Simulation summary

α-cristobalite SiO<sub>2</sub>(101) surface with 4.9 single silanols/nm², etch step (*NH)Si(CH3)3 + HF(g) + H2O(g) → *NH2 + H2O(g) + SiF(CH3)3(g) (HF breaking the last Si-N back bond, with H2O as the proton's relay), 1.63 nm² cell | RPBE//r2SCAN+rVV10 (remark: not checked against measurements; a better way to the gas may need less) | E(both gaseous products desorbed) − E(both adsorbed) 0.17 eV